First-principles data

When Fe3CuAl4 (space group P4/mmm) is calculated with r²SCAN, the bulk modulus K is 140 GPa. When LuZr2As3 (space group Fmmm) is calculated with r²SCAN, the bulk modulus K is 110 GPa. We ran r2SCAN+U on MgTi3O6 (space group R-3) and found that its bulk modulus K is 154 GPa. We ran r²SCAN on trigonal W35C37 (space group P3m1, #156) and found that its bulk modulus K is 392 GPa. We ran r²SCAN on trigonal FeCoPt7 (space group P312, #149) and found that its bulk modulus K is 247 GPa. When trigonal CuNiTe2 (space group P-3m1, #164) is calculated with r²SCAN, the bulk modulus K is 91 GPa. We ran r²SCAN on triclinic V2WS4 (space group P-1, #2) and found that its bulk modulus K is 93 GPa. When rhombohedral Hf3Hg2N2 (space group R-3m, #166) is calculated with r²SCAN, the bulk modulus K is 157 GPa. We ran PBEsol on YBC (space group Cmcm) and found that its bulk modulus K is 141 GPa. We ran r²SCAN on KGaTiO4 (space group I-4) and found that its bulk modulus K is 39 GPa. We ran r²SCAN on triclinic Tl13Sb5O2 (space group P-1, #2) and found that its bulk modulus K is 17 GPa. We ran r²SCAN on cubic Ti4CN3 (space group Pm-3m, #221) and found that its bulk modulus K is 290 GPa. When tetragonal Ti7N9 (space group P4/mmm, #123) is calculated with r²SCAN, the bulk modulus K is 235 GPa. When Hf2RuBi2 (space group I4/mmm) is calculated with r²SCAN, the bulk modulus K is 44 GPa. We ran r2SCAN+U on hexagonal Ba2NiNbO6 (space group P63/mmc, #194) and found that its bulk modulus K is 145 GPa. We ran r2SCAN+rVV10 on RaO (space group F-43m) and found that its bulk modulus K is 49 GPa.